When copper manganese fluoride (CuMn2F6) (P2, #3) (element: Cu) is calculated with r2SCAN+U+V, the mean Hubbard parameter U from r2SCAN linear-response calculations is 6.41 eV and the mean linear-response V (metal–ligand, r2SCAN) is 1.18 eV.
We ran r2SCAN+U+V on Cr2F5 (C2/c) (element: Cr) and found that its mean Hubbard parameter U from r2SCAN linear-response calculations is 5.76 eV and its mean linear-response V (metal–ligand, r2SCAN) is 1.40 eV.